Simulation summary

[SevenNet-l3i5 (machine-learned potential)] LiNa2F4 in Fd-3m: frequency of the lowest Γ-point optical mode (negative values denote imaginary frequencies) = 54.76 cm-1